A substitutional beryllium atom (Be_Si) in Si (charge -1, spin 1/2, about C3v symmetry, nucleus: Si with 4 Si at 2.36 Å, 7.6 Å from the atom with the most spin, mean of 3 alike) was studied in PBEsol on HSE06 geometries (remark: probably depends on the cell's size), where its Voronoi atomic spin population ρ equals 0.009 electrons.